w-Al<sub>0.67</sub>Sc<sub>0.33</sub>N:B with B at 8.33% of cation sites, (0001)-oriented film at -2% biaxial strain, single Al<sub>28</sub>Sc<sub>16</sub>B<sub>4</sub>N<sub>48</sub> special quasirandom structure; r2SCAN meta-GGA (remark: the same calculation in r2SCAN+rVV10 missed its lab check); thickness-mode electromechanical coupling coefficient kt² 8.1 %